Calculated properties

According to DFT-r2SCAN, Mg on Ga's site next to O on As's site in zinc-blende GaAs (F-43m) (charge 0, Cs symmetry, local vibrational mode: the 3rd highest of 4, shared by the defect's Mg and O) has a mode kinetic energy fraction on the defect Mg of 0.41, a mode kinetic energy fraction on the defect O of 0.26, a mode KE fraction on one Ga at 1.97 Å from defect O (higher of 2 values) of 0.11, a fraction of the mode's kinetic energy on a Ga atom 1.97 Å from the defect's O atom (smaller fraction of 2 such atoms) of 0.11, a fractional contribution to the kinetic energy of the mode from one arsenic atom located 2.60 Å from the defect magnesium of 0.02 and a vibration angle of the defect's Mg atom from a ⟨111⟩ direction of 2 deg.

At the DFT-r2SCAN level, an Al-on-Si substitution complexed with a Ti-on-Hf substitution (AlSi–TiHf) in zircon-type HfSiO4 (charge -1, Cs symmetry, local vibrational mode: the highest of 2, in a phonon gap) shows a fraction of the mode's kinetic energy on an O atom 1.73 Å from the defect's Al (larger fraction of 2 such atoms) of 0.32, a fraction of the mode's kinetic energy on an O atom 1.73 Å from the defect's Al (smaller fraction of 2 such atoms) of 0.31 and a mode kinetic energy fraction on the defect Al of 0.20.

According to DFT-r2SCAN, Al on La's site next to Y on La's site in hexagonal La2O3 (P-3m1) (charge 0, C1 but nearly Cs symmetry, local vibrational mode: the 4th highest of 4) has a fractional contribution to the kinetic energy of the mode from one oxygen atom located 1.81 Å from the defect aluminum of 0.28, a mode kinetic energy fraction on the defect Al of 0.23, a fraction of the mode's kinetic energy on an O atom 1.80 Å from the defect's Al (larger fraction of 2 such atoms) of 0.22, a fraction of the mode's kinetic energy on an O atom 1.80 Å from the defect's Al (smaller fraction of 2 such atoms) of 0.08, a fractional contribution to the kinetic energy of the mode from one oxygen atom located 1.78 Å from the defect aluminum of 0.07 and an angle of the mode eigenvector to the crystallographic c axis at the defect's aluminum atom of 31 deg.

At the DFT-r2SCAN level, a Si-on-Ge substitution (SiGe) in hexagonal GeO2 (charge 0, C2 symmetry, local vibrational mode: the 7th highest of 10, in a phonon gap) (remark: may lie within the host's longitudinal optical band) shows a mode kinetic energy fraction on the defect Si of 0.32, a fraction of the mode's kinetic energy on an O atom 1.62 Å from the defect's Si (larger fraction of 2 such atoms) of 0.20, a fraction of the mode's kinetic energy on an O atom 1.62 Å from the defect's Si (smaller fraction of 2 such atoms) of 0.19, a fraction of the mode's kinetic energy on a nearby Ge atom (larger contribution of 2 such atoms) of 0.09, a mode kinetic energy fraction on the smaller contributor of 2 nearby Ge atoms of 0.09 and an angle of the mode eigenvector to the crystallographic c axis at the defect's silicon atom of 88 deg.

At the DFT-r2SCAN level, a Sc-on-Si substitution complexed with the F interstitial (Sc_{Si}–F_{i}) in 4H-SiC (4H polytype, charge -2, Cs symmetry, local vibrational mode: the 3rd highest of 4, mostly of atoms other than the defect's F, in a phonon gap) shows a mode KE fraction on one C at 2.24 Å from defect F (higher of 2 values) of 0.32, a fraction of the mode's kinetic energy on a C atom 2.24 Å from the defect's F atom (smaller fraction of 2 such atoms) of 0.25, a squared amplitude of the normalized mass-weighted eigenvector on a C atom close to the defect of 0.07, a squared amplitude of the normalized mass-weighted eigenvector on a Sc atom 2.20 Å from the defect F of 0.05, a mode KE fraction on one Si at 1.90 Å from defect F (higher of 2 values) of 0.04 and a fraction of the mode's kinetic energy on a Si atom 1.90 Å from the defect's F atom (smaller fraction of 2 such atoms) of 0.03.

At the DFT-r2SCAN level, interstitial H in zinc-blende ZnS (F-43m) (charge +1, C3v symmetry, local vibrational mode: the 3rd highest of 4 found about its light atoms, 2-fold degenerate, in a phonon gap) (remark: less sure, as it changed much with one k-point) shows a fractional contribution to the kinetic energy of the mode from one sulfur atom located 1.34 Å from the defect hydrogen of 0.56, a mode kinetic energy fraction on the defect H of 0.10, a normalized kinetic energy distribution (KED) weight of the Zn atom contributing most to the mode out of 3 nearby of 0.07, a normalized kinetic energy distribution (KED) weight of the Zn atom contributing 2nd most to the mode out of 3 nearby of 0.07 and a fraction of the mode's kinetic energy on a nearby Zn atom (3rd largest contribution among 3 such atoms) of 0.06.

At the DFT-r2SCAN level, a substitutional S dopant complexed with the H interstitial (S_{C}–H_{i}) in cubic diamond (C) (charge 0, Cs symmetry, local vibrational mode: the 3rd highest of 3, a bend or wag of H across its bond to S) shows a mode kinetic energy fraction on the defect H of 0.94 and a vibration angle of the defect's H atom from a ⟨111⟩ direction of 19 deg.

At the DFT-r2SCAN level, a N-on-S substitution complexed with a P-on-S substitution (NS–PS) in molybdenite (MoS2) (P63/mmc) (2H polytype, at the measured lattice, charge 0, C3v symmetry, local vibrational mode: the highest of 2, 2-fold degenerate) (remark: the structure may be metastable in r2SCAN) shows a mode kinetic energy fraction on the defect N of 0.90, a fraction of the mode's kinetic energy on a Mo atom 2.00 Å from the defect's N atom (largest fraction among 3 such atoms) of 0.03, a 2nd largest fractional contribution to the mode kinetic energy among the 3 Mo neighbours 2.00 Å away from the N of the defect of 0.03 and a 3rd largest fractional contribution to the mode kinetic energy among the 3 Mo neighbors 2.00 Å away from the N of the defect of 0.03.

According to DFT-r2SCAN, a C-on-O substitution complexed with a Ti-on-Zr substitution (CO–TiZr) in monoclinic ZrO2 (charge +4, at a 3-fold site of O, C1 symmetry, local vibrational mode: the highest of 2, mainly a stretch of O-C) (remark: the structure may be metastable in r2SCAN) has a mode kinetic energy fraction on the defect C of 0.61 and a fractional contribution to the kinetic energy of the mode from one oxygen atom located 1.26 Å from the defect carbon of 0.38.

According to DFT-r2SCAN, N on Ga's site in wurtzite GaN (P63mc) (charge +3, Cs symmetry, local vibrational mode: the highest of 6, mainly a stretch of N-N) has a mode kinetic energy fraction on the defect N of 0.61, a fractional contribution to the kinetic energy of the mode from one nitrogen atom located 1.31 Å from the defect nitrogen of 0.34 and an angle of the mode eigenvector to the crystallographic c axis at the defect's nitrogen atom of 13 deg.

According to DFT-r2SCAN, a F-on-O substitution complexed with the H interstitial (F_{O}–H_{i}) in tetragonal SnO (charge 0, C2 but nearly C2v symmetry, local vibrational mode: the 3rd highest of 3) has a mode kinetic energy fraction on the defect H of 0.92 and an angle of the mode eigenvector to the crystallographic c axis at the defect's hydrogen atom of 89 deg.

At the DFT-r2SCAN level, the H interstitial (H_{i}) in antiferrodistortive TiSrO3 (charge +1, C1 but nearly C2v symmetry, local vibrational mode: the highest of 2, mainly a stretch of O-H) (remark: the perfect host has unstable modes in r2SCAN) shows a mode kinetic energy fraction on the defect H of 0.94, a fractional contribution to the kinetic energy of the mode from one oxygen atom located 0.97 Å from the defect hydrogen of 0.06 and an angle of the mode eigenvector to the crystallographic c axis at the defect's hydrogen atom of 88 deg.

According to DFT-r2SCAN, a C-on-P substitution complexed with a P-on-In antisite (CP–PIn) in zincblende InP (charge +1, C3v symmetry, local vibrational mode: the 5th highest of 8 found about its light atoms, mostly of atoms other than the defect's P and C, in a phonon gap) (remark: further local modes may be missing) has a mode kinetic energy fraction on the largest contributor of the 3 P neighbors 2.33 Å from the defect's P of 0.30, a fraction of the mode's kinetic energy on one P atom 2.33 Å from the defect P (2nd largest among 3 such atoms) of 0.29 and a fraction of the mode's kinetic energy on one P atom 2.33 Å from the defect P (3rd largest among 3 such atoms) of 0.28.

According to DFT-r2SCAN, a B-on-Al substitution complexed with a Si-on-Al substitution (BAl–SiAl) in wurtzite AlN (charge +1, C1 symmetry, local vibrational mode: the 4th highest of 4, mostly of atoms other than the defect's B and Si, in a phonon gap) has a fraction of the mode's kinetic energy on an N atom 1.56 Å from the defect's B (larger fraction of 2 such atoms) of 0.35, a fraction of the mode's kinetic energy on an N atom 1.56 Å from the defect's B (smaller fraction of 2 such atoms) of 0.24, a fractional contribution to the kinetic energy of the mode from one nitrogen atom located 1.55 Å from the defect boron of 0.04 and a fractional contribution to the kinetic energy of the mode from one nitrogen atom located 1.79 Å from the defect silicon of 0.02.

According to DFT-r2SCAN, an Y-on-Ca substitution complexed with the H interstitial (Y_{Ca}–H_{i}) in fluorite CaF2 (charge 0, C4v symmetry, local vibrational mode: the highest of 3, mainly a stretch of Y-H) has a mode kinetic energy fraction on the defect H of 0.97 and a vibration angle of the defect's H atom from a ⟨100⟩ direction of 2 deg.

According to DFT-r2SCAN, an Al-on-Hf substitution complexed with a C-on-O substitution (AlHf–CO) in ordered Hf0.5Zr0.5O2 (Pc) (polar orthorhombic phase, Hf and Zr in alternate (001) planes, charge 0, at a 3-fold site of O, C1 symmetry, local vibrational mode: the 2nd highest of 2) (remark: may lie within the host's longitudinal optical band) has a fractional contribution to the kinetic energy of the mode from one oxygen atom located 1.49 Å from the defect carbon of 0.27, a mode kinetic energy fraction on the defect C of 0.24, a fractional contribution to the kinetic energy of the mode from one oxygen atom located 1.77 Å from the defect aluminum of 0.12 and a mode kinetic energy fraction on the defect Al of 0.06.

At the DFT-r2SCAN level, Cl on Te's site next to P on Te's site in ZnTe (F-43m) (charge 0, Cs symmetry, local vibrational mode: the 7th highest of 9, mostly of atoms other than the defect's P and Cl, in a phonon gap) shows a mode KE fraction on one Zn at 2.33 Å from defect P (higher of 2 values) of 0.20, a fraction of the mode's kinetic energy on a nearby Te atom (larger contribution of 2 such atoms) of 0.12, a mode kinetic energy fraction on the smaller contributor of 2 nearby Te atoms of 0.07, a fraction of the mode's kinetic energy on a Zn atom 2.33 Å from the defect's P atom (smaller fraction of 2 such atoms) of 0.05, a squared amplitude of the normalized mass-weighted eigenvector on a Zn atom 2.28 Å from the defect P of 0.03 and a squared amplitude of the normalized mass-weighted eigenvector on a Zn atom 2.62 Å from the defect Cl of 0.03.

At the DFT-r2SCAN level, a C-on-As substitution complexed with the H interstitial (C_{As}–H_{i}) in zincblende AlAs (charge -2, C2v symmetry, local vibrational mode: the 13th highest of 14, mostly of atoms other than the defect's H and C, in a phonon gap) shows a fraction of the mode's kinetic energy on an Al atom 1.79 Å from the defect's H (smaller fraction of 2 such atoms) of 0.03.

According to DFT-r2SCAN, a C-on-As substitution complexed with a C-on-As substitution (CAs–CAs) in c-BAs (charge 0, Cs symmetry, local vibrational mode: the highest of 12 found about its light atoms, mainly a stretch of B-C) (remark: the structure may be metastable in r2SCAN; further local modes may be missing) has a fraction of the mode's kinetic energy on the defect C atom that is closer to its nearest B of 0.55, a squared amplitude of the normalized mass-weighted eigenvector on a B atom 1.59 Å from the defect C of 0.42 and an angle of the motion from a ⟨111⟩ direction for the defect's C with the shorter distance to its nearest B of 20 deg.

At the DFT-r2SCAN level, a Ca-on-Y substitution complexed with a N-on-O substitution (CaY–NO) in cubic Y2O3 (charge +3, C1 symmetry, local vibrational mode: the highest of 3) shows a mode kinetic energy fraction on the defect N of 0.59, a fractional contribution to the kinetic energy of the mode from one oxygen atom located 1.36 Å from the defect nitrogen of 0.27, a fractional contribution to the kinetic energy of the mode from one oxygen atom located 1.39 Å from the defect nitrogen of 0.14 and a vibration angle of the defect's N atom from a ⟨110⟩ direction of 18 deg.

At the DFT-r2SCAN level, a N-on-O substitution complexed with a Si-on-Ga substitution (NO–SiGa) in beta-Ga2O3 (charge 0, at a 4-fold site of O and a 4-fold site of Ga, Cs symmetry, local vibrational mode: the 4th highest of 4) (remark: may lie within the host's longitudinal optical band) shows a highest single-atom kinetic energy fraction of the mode among 3 O neighbors at 1.67 Å from the defect Si atom of 0.33, a KE(O)/KE(mode) for O at 1.67 Å from defect Si (2nd highest ratio of 3 such atoms) of 0.30, a mode kinetic energy fraction on the defect Si of 0.13, a mode kinetic energy fraction on the defect N of 0.03 and a mode kinetic energy fraction on O at 1.67 Å from the defect Si atom (3rd highest value among 3 such neighbors) of 0.02.

At the DFT-r2SCAN level, a P-on-Ge substitution complexed with the O interstitial (P_{Ge}–O_{i}) in zincblende Si0.5Ge0.5 (an ordered alloy, charge +1, Cs symmetry, local vibrational mode: the 6th highest of 7, in a phonon gap) shows a mode kinetic energy fraction on the defect P of 0.21, a normalized kinetic energy distribution (KED) weight of the Ge atom contributing most to the mode out of 4 nearby of 0.10, a normalized kinetic energy distribution (KED) weight of the Ge atom contributing 2nd most to the mode out of 4 nearby of 0.10, a squared amplitude of the normalized mass-weighted eigenvector on a Si atom 1.60 Å from the defect O of 0.08, a squared amplitude of the normalized mass-weighted eigenvector on a Si atom 2.29 Å from the defect P of 0.08 and a squared amplitude of the normalized mass-weighted eigenvector on a Ge atom 1.80 Å from the defect O of 0.07.

According to DFT-r2SCAN, a Si-on-Hf substitution complexed with a vacant Hf site (SiHf–VHf) in monoclinic HfO2 (charge -3, C1 symmetry, local vibrational mode: the highest of 3, mainly a stretch of O-Si) has a fractional contribution to the kinetic energy of the mode from one oxygen atom located 1.58 Å from the defect silicon of 0.53, a mode kinetic energy fraction on the defect Si of 0.36 and a fractional contribution to the kinetic energy of the mode from one oxygen atom located 1.59 Å from the defect silicon of 0.09.

According to DFT-r2SCAN, N on O's site next to a vacancy of O in Cu2O (Pn-3m) (charge 0, Cs but nearly C2v symmetry, local vibrational mode: the highest of 3) has a mode kinetic energy fraction on the defect N of 0.79, a mode KE fraction on one Cu at 1.80 Å from defect N (higher of 2 values) of 0.09, a fraction of the mode's kinetic energy on a Cu atom 1.80 Å from the defect's N atom (smaller fraction of 2 such atoms) of 0.07 and a vibration angle of the defect's N atom from a ⟨110⟩ direction of 6 deg.